1. SnAu, (110) film, about 15 Å thick, with Bi for the outermost Sn: HLE17 calculated band-gap energy 0.0 eV
2. Rh₂CuAl(110) surface (Fm3̄m), 10.4 Å film: DFT-HSE06 WF 4.9 eV
3. LaScNiS3 (P21/m), Cl substituting for S (4-fold site), 1 in 12: DFT-PBEsol ΔE_sub 0.7 eV
4. K3InBr4 (I4/mmm), neutral In vacancy, 32-atom cell, from the pure elements: r2SCAN+D3(BJ)-ATM formation energy E_f 0.7 eV
5. Hg2Ge2P3As (C2): r2SCAN+rVV10 calculated energy of the lowest unoccupied state relative to the highest occupied state 0.163 eV
6. Sr₂CaAg₃(101̄0) surface (P3̄m1), 13.9 Å film: DFT (LDA) WF 2.1 eV
7. beta-Nb₂C, Sn_Nb center, 1 in 18: r2SCAN+SOC (remark: doubtful: it includes the strain energy of another functional's geometry) ΔE_sub 3.2 eV
8. In₃Al₅N₆P₂ (P3m1), neutral Inᵢ center, 64-atom cell: r2SCAN+D3(BJ) mean density of states in a window of roughly ±0.4 eV centred on EF 0.049 states/eV per atom
9. ScIn6GaN8 (Pm), neutral In interstitial, 32-atom cell, from the pure elements: DFT-PBEsol formation energy E_f 5.9 eV
10. Ag₇Cu₃ (P4/mmm): DFT-PBEsol bulk modulus 129 GPa
11. Ca₃Mg₃In₂ (P6̄2m), neutral Mg_In center, 24-atom cell, from the pure elements: r2SCAN+rVV10 (remark: doubtful: it includes the strain energy of another functional's geometry) formation energy E_f 1.1 eV
12. A15 Nb₃Si, Pd_Nb center, 1 in 24: PET-OMAD-S (machine-learned potential) ΔE_sub -0.1 eV